a-ZrO2/a-Al2O3 interface with a nearby oxygen vacancy, a-Al2O3 side, 0.1 Å from interface 1, local coordination 1 Al + 2 Zr / DFT (r2SCAN) (remark: one site in one model; shallow levels aren't counted; the defect moves or rebonds away from this site; a lower structure may be missing) / stable charge with the Fermi level at the VBM of amorphous ZrO2: 2 e / stable charge with the Fermi level at the CBM of amorphous ZrO2: 1 e
one F atom replacing one O atom in amorphous Ga-Zn oxide (Ga:Zn atomic ratio 5:1), charge -1, as a fluoride ion, with two electrons trapped near it, with F bonded to Ga at 1.90 Å, Ga at 1.93 Å / DFT (r2SCAN) (remark: a learned potential made the glass) / highest harmonic wavenumber of the defect's atoms, with the host held: 508 cm-1 / Bader charge of that F: -0.79 e
gaseous tris(acetylacetonato)cobalt (Co(acac)3), C atom (bonded to O and 2 C; one of 6 alike), molecule in vacuo / r2SCAN on r2SCAN+rVV10 geometries / Bader charge of C (ground state): 0.73 e / Bader charge of C (with the core hole, counting its charge): -0.36 e
Y substituting for Ga at the 180° domain wall on (10-10) in wurtzite GaN, zigzag-type IDB*, defect charge state 0, defect coverage of one per 99 Å² of wall / HSE06 on r2SCAN+rVV10 geometries (remark: not checked against measurements) / binding energy to the wall (positive if they attract): 0.141 eV / size of its energy difference between the two domains: 0.000 eV
a regular Si-Si bond with added F near the interface of Si4O5N2 on Si(001), 1.0 Å into the Si from interface 1 / hybrid DFT (HSE06) (remark: one site in one model; not checked against measurements) / binding energy (positive if bound) relative to interstitial F 5.3 Å into the Si (Fermi level at the VBM of Si): 1.51 eV / binding energy (positive if bound) relative to interstitial F 5.3 Å into the Si (Fermi level at mid-gap of Si): 1.51 eV
cubic BAs (space group F-43m), Fe on B's site / hybrid DFT (HSE06) (remark: this method missed its lab check) / highest stable charge: 1 e / lowest stable charge: -1 e
calcium vacancy on the calcium-terminated (010) face of CaSi in the CrB structure, bulk-truncated surface, most stable termination / RPBE (remark: the same calculation in r2SCAN missed its lab check on pure metals' adatoms; uses lower magnetic states in which it wasn't relaxed) / migration barrier (along [001]): 1.21 eV / activation energy of diffusion, formation plus migration (along [001], stoichiometric crystal at 300 °C): 1.93 eV / migration barrier (across [001]): 1.49 eV / activation energy of diffusion, formation plus migration (across [001], stoichiometric crystal at 300 °C): 2.22 eV
GaAs(100)-(2×2), ending in As-S pairs / HSE06//r2SCAN+rVV10 (remark: a thin slab's edges, which may be those of its other face) / valence band maximum relative to the vacuum level: -5.72 eV / conduction band minimum relative to the vacuum level: -4.05 eV
silicon (amorphous, hydrogenated, 10 at.% H, cell formula H12Si108), reaction Si-Si + H2 → Si-H + H-Si of one molecule with one Si-Si bond, at one representative 2.36 Å bond, attacked Si coordinated to 4 Si, leaving Si coordinated to 4 Si at 88°, 102° and 111° to that bond / PBE0-D3(BJ) on r2SCAN+rVV10 geometries (remark: the same calculation in r2SCAN+rVV10 missed its lab check on reaction energies; a learned potential made the glass; other bonds change too; some cells of the glass have a lower form) / reaction energy (from the free gas and the empty glass, negative if favourable): 0.92 eV
amorphous InGaZnO4 with 6.9 OH per nm², reaction O-Zr(NMe2)3* + H2O → O-Zr(NMe2)2(OH)* + HNMe2 (co-reactant's ligand exchange; following O-H* + Zr(NMe2)4 → O-Zr(NMe2)3* + HNMe2; the grafted Zr is bonded to one O and one OH of the surface), 1.16 nm² cell / r2SCAN+rVV10 (remark: this method missed its lab check on barriers; a higher saddle may lie on the way; a lower path may exist; one patch of a glass that a learned potential made) / activation barrier (from the adsorbed state): 0.73 eV / transition-state energy (relative to the separated reactants): -0.35 eV / reverse barrier (from the adsorbed products): 1.05 eV
O vacancy next to 2 N incorporated in place of 2 O near the interface of an amorphous SiO2 film on amorphous InGaZnO4 in model 2, d_int = 0.5 Å (in a-InGaZnO4, from interface #1) / hybrid DFT (HSE06) (remark: one site in one model; a metastable level; this method missed its lab check) / transition level above valence band of amorphous InGaZnO4 (+3/+2): 1.12 eV
Si–Si cleavage step involving two HF molecules in aqueous silicon etching (cluster model Si(OH)3-SiH3), associative mechanism, 3 additional explicit waters, preformed etchant complex at 1 mol/L / ωB97M-V/SMD//B3LYP-D4 (remark: this method missed its lab check) / Gibbs energy barrier at 25 °C (largest rise from the reactants or any minimum reached first): 78.6 kJ/mol / log10 of the Eyring rate per bond in s⁻¹ (25 °C, 1 mol/L of preassociated etchant): -1.0
a free-standing (111) film of 2 cation layers cut from polar orthorhombic (Pca21) ZrO2, polar axis c, with 4 H2O taken up on each face and 1 × (H⁺ taken off on the positive face and H⁺ added on the negative face) per 46 Å² cell / HSE06 on r2SCAN+rVV10 geometries (remark: this method missed its lab check; some molecules are loosely bound and turn easily; sensitive to the arrangement of H; the k-mesh can miss a band edge) / ionisation energy (from the bulk band edge, polarization's positive face): 6.94 eV / ionisation energy (from the bulk band edge, polarization's negative face): 6.26 eV
B in place of Ga at the 180° domain wall on (10-10) in wurtzite GaN, the zigzag inversion boundary IDB*, charge 0, one defect per 99 Å² of wall / r2SCAN on r2SCAN+rVV10 geometries (remark: not checked against measurements) / binding energy to the wall (positive if they attract): 0.181 eV / size of its energy difference between the two domains: 0.000 eV
a shorted capacitor of wurtzite GaN (0001) between Pd(111) electrodes, 8 cation planes thick, fcc Pd strained to fit the film, abrupt single-domain model, planes counted from the interface that the polarization points away from / r2SCAN+rVV10 (remark: not checked against measurements) / out-of-plane polar cation-anion offset in cation plane 7: 0.64 Å / out-of-plane polar cation-anion offset in cation plane 8: 0.69 Å
anatase TiO2 with 2 Lu for Ti and 1 O vacancy in 16 formula units, lowest arrangement found, stress-free, space group P1, the ideal anatase cell's axes a ≤ b / r2SCAN+rVV10 (remark: not checked against measurements; functionals disagree on whether it's polar; includes local shifts around the defects) / mean polar displacement of Ti along a: 0.003 Å / mean polar displacement of Ti along b: 0.010 Å / mean polar displacement of Ti along c: 0.005 Å
the aqueous equilibrium [Cu(H2O)6]²⁺ + F⁻ ⇌ [CuF(H2O)5]⁺ + H2O / r2SCAN-D4/SMD//B3LYP-D4 with 12 explicit outer waters (remark: the same calculation in ωB97M-V/SMD missed its lab check; the method's mean absolute error on like measurements is 1.9 log units) / log10 of the binding constant at 25 °C: 2.8
solid Zn(hmds)2, molecular crystal, space group P21/c, 4 formula units per primitive cell / rev-vdW-DF2 / mean Zn-N bond length: 1.827 Å / shortest intermolecular H-H contact: 2.17 Å / shortest intermolecular C-C contact: 3.48 Å / shortest intermolecular C-H contact: 2.92 Å
cubic Mo (space group #229), substitutional boron dopant / PBEsol + defect scattering theory / residual resistivity in the dilute limit: 6.01 μΩ cm per at.%
inward diffusion of N at the W(110) surface, the most weakly bound atom of an adsorbed layer of 5.3 N atoms/nm² (3 per cell), with the others left on the surface, from its most stable site on the surface to that up to 2.15 Å deep / r2SCAN+rVV10 on rescaled rev-vdW-DF2 geometries (remark: not checked against measurements) / overall barrier (without zero-point energy): 2.96 eV
free pair of neutral argon and copper atoms, most stable electronic state found, E = 0 for the dissociated atoms / scalar-relativistic CCSD(T) (remark: not checked against measurements) / interaction energy (0.5 Å apart): 1006.0 eV / interaction energy (0.6 Å apart): 544.3 eV / interaction energy (0.7 Å apart): 300.1 eV / interaction energy (0.8 Å apart): 175.7 eV / interaction energy (0.9 Å apart): 108.8 eV / interaction energy (1 Å apart): 69.98 eV
gas-phase dissociation ZrCl3(StBu)⁺ → ZrCl2(StBu) + Cl⁺ / ωB97M-V//ωB97X-D3(BJ) (remark: not checked against measurements) / dissociation energy at 0 K: 9.04 eV
alpha-quartz SiO2 (space group #154), oxygen-site carbon complexed with silicon-site boron, spin-1 center in the -1 charge state, symmetry close to C1 / r2SCAN on HSE06 geometries (remark: such values missed their lab check; not corrected for spin contamination) / zero-field splitting D (spin-spin part only): 24564 MHz / size of the zero-field splitting E (spin-spin part only): 184 MHz
amorphous HfO2 between W(110) electrodes, Hf atom (bonded to 5 O at 2.05 to 2.20 Å and 1 W at 2.83 Å; 2.6 Å into the amorphous HfO2 from the electrode's outer plane) in a stack / r2SCAN ΔSCF (remark: atoms' shifts narrowly missed their lab check; one small model of the interface; the stack has a lower, rebuilt form; a final state screened by an electron from the metal, up to 1 eV under the poorly screened one; the oxide's binding energies are probably too high) / difference of the Hf 4f binding energy from that of gaseous HfF4 (the solid's counted from the Fermi level, and the gas's from the vacuum level): -9.48 eV